Simulation summary

DFT (r2SCAN) predicts that a Si dangling bond (backed by two Si and one Ge) near the interface of SiO2 on Si0.5Ge0.5(001) strained to Si (0.8 Å into the Si0.5Ge0.5 from interface 2) (remark: one site in one model; the same calculation in HSE06 failed its lab check on Si and SiC) has a transition level above valence band of Si0.5Ge0.5 (0/-1) of 0.20 eV.

hybrid DFT (HSE06) gives a Ge vacancy near the interface of pseudomorphic Si0.5Ge0.5 on Si(001) (3.5 Å into the Si0.5Ge0.5 from interface 1, at a site bonded to 2 Ge + 2 Si) (remark: one site in one model; a nearby site is lower; a lower state of another sort isn't counted; this method missed its lab check) a transition level above valence band of Si0.5Ge0.5 (0/-1) of 0.31 eV, a transition level below conduction band of Si0.5Ge0.5 (0/-1) of 0.42 eV, a transition level above valence band of Si (0/-1) of 0.83 eV and a transition level below conduction band of Si (0/-1) of 0.30 eV.